formula  symmetry  method  remark  result
In0.4375Ga0.5625As/In0.25Al0.75P on GaAs(001)  -  HSE06 + spin-orbit coupling  -  CBO (In₀.₂₅Al₀.₇₅P − In₀.₄₃₇₅Ga₀.₅₆₂₅As) 0.286 eV; VBO (In₀.₄₃₇₅Ga₀.₅₆₂₅As − In₀.₂₅Al₀.₇₅P) 0.978 eV; calculated band gap of In₀.₄₃₇₅Ga₀.₅₆₂₅As 0.784 eV; calculated band gap of In₀.₂₅Al₀.₇₅P 2.05 eV
cubic vanadium dihydride (110)/cubic strontium sulfide (100) interface, coincidence cell 2  -  r2SCAN+rVV10 with HSE06 band edges  this method failed a lab check: a barrier's change between two metals on one substrate  electron injection barrier 1.03 eV; hole injection barrier 2.39 eV
junction between gallium nitride and In₀.₂₅Al₀.₅₆₂₅Ga₀.₁₈₇₅N on a (0001) GaN substrate  -  HSE06 + spin-orbit coupling  -  CBO (In₀.₂₅Al₀.₅₆₂₅Ga₀.₁₈₇₅N − GaN) -0.0826 eV; calculated band gap of GaN 3.22 eV; calculated band gap of In₀.₂₅Al₀.₅₆₂₅Ga₀.₁₈₇₅N 3.20 eV
V₅B₆  No. 65  r2SCAN  -  density 5.59 g/cm³; energy above the lowest-energy combination of other phases 4 meV atom⁻¹; E_coh 6.39 eV/atom; total density of states (TDOS) at E_F 0.34 per eV per atom